Simulation summary

Compound	Space group	Case	Theory	Remark	Result
OH-terminated amorphous Al2O3 (7.2 OH nm⁻²)	-	surface O atom (bonded to 3 Al, and to Ti of the adsorbate; 1.8 Å below the adsorbate-free surface's top heavy atom) beside intact adsorbed TiF4, at a coverage of 0.90/nm²	r2SCAN on r2SCAN+rVV10 geometries	one small patch, and a learned potential made the glass; the surface is metastable, as it has a lower form; partly dissociated, with a bond stretched by over 18%; a bond of the surface opens	ground-state partial charge on O from Bader analysis -1.58 e; net Bader charge of the core-ionized oxygen atom, core-hole charge included -0.93 e
OH-terminated amorphous InGaZnO4 (6.9 OH nm⁻²)	-	surface O atom (bonded to H, and to C of the adsorbate; 1.3 Å above the adsorbate-free surface's top heavy atom) beside reacted CO (turned into CHO2 (with OH from the slab, on In and Zn)), at a coverage of 0.86/nm²	r2SCAN on r2SCAN+rVV10 geometries	one small patch, and a learned potential made the glass; the surface is metastable, as it has a lower form; other products may be lower	ground-state partial charge on O from Bader analysis -1.20 e; net Bader charge of the core-ionized oxygen atom, core-hole charge included -0.88 e
dried amorphous SiO2 substrate with exposed, strained silicon sites and 1.4 × 10¹⁴ free OH groups per cm²	-	surface O atom (bonded to H and Si; donating an H bond to O; 0.8 Å below the adsorbate-free surface's top heavy atom) beside reacted MeSO3H (split into CH3O3S (on Si) and H (on O)), at a coverage of 0.69/nm²	r2SCAN on r2SCAN+rVV10 geometries	one small patch, and a learned potential made the glass; the surface is metastable, as it has a lower form; other products may be lower	ground-state partial charge on O from Bader analysis -1.47 e; net Bader charge of the core-ionized oxygen atom, core-hole charge included -0.84 e
monoclinic ZrO2	-	substitutional ruthenium on the zirconium site, charge -2, atom: O with 3 Zr at 2.07 to 2.13 Å, 2.9 Å from the defect	r2SCAN	-	ground-state q_Bader(O) -1.31 e; O Bader charge variation ΔQ with respect to the perfect lattice 0.05 e
monoclinic HfO2	P21/c	P on O's site, charge +1, on the O site with 3 Hf at 2.04 to 2.14 Å, atom: O with 1 P at 1.78 Å and 3 Hf at 2.11 to 2.23 Å, 1.8 Å from the defect	r2SCAN	-	ground-state q_Bader(O) -1.37 e; O Bader charge variation ΔQ with respect to the perfect lattice -0.08 e